Within r2SCAN+D3, tetragonal spinel ZnMn₂O₄ is found to have a ΔHf of -2.01 eV atom⁻¹. Measurements on ZnMn2O4 (I41/amd) find a formation enthalpy of -1337 kJ/mol (hetaerolite, 298.15 K).

seligmannite PbCuAsS₃ was studied in r2SCAN0, where its ΔHf equals -0.44 eV atom⁻¹.